Simulation summary

## clean NiSi(010) slab (Miller indices referred to the Pnma cell with b shortest), surface Ni atom (bonded to 5 Si, and to F of the adsorbate; 0.3 Å above the adsorbate-free surface's top heavy atom) beside intact adsorbed TaF5, θ = 0.89 nm⁻²
r2SCAN ΔSCF on r2SCAN+rVV10 geometries results
remark: its lab check passed, but had no case like this; the thin slab distorts; the surface is metastable, as it has a lower form; partly dissociated, with a bond stretched by over 18%; its calibration, in a metal, may not carry over; at best metastable, as a reacted form is lower
Ni 2p3/2 binding energy (referenced to the Fermi level, calibrated to one measured line): 852.72 eV